compound  symmetry  system  functional  cell volume per atom [Å³/atom]
SnTa$_4$C$_2$As  P$\bar{6}$m2  +0.8% biaxial strain in the (0001) plane  CHGNet 0.3.0 (machine-learned potential)  15.2